Calculated properties

Within derived from the RPA on the spins' coupling (on r²SCAN+U's orbitals), CaCrO(PO4) (space group C2/c) is found to have a ΔE_RPA = E(FM) − E(lowest antiparallel order) of 36 meV per magnetic atom. Within derived from the RPA on the spins' coupling (on r²SCAN+U's orbitals), Cu3MgV4O14 (space group P1) (remark: too small to rank the orders) is found to have a ΔE_RPA = E(FM) − E(lowest antiparallel order) of 4.4 meV per magnetic atom.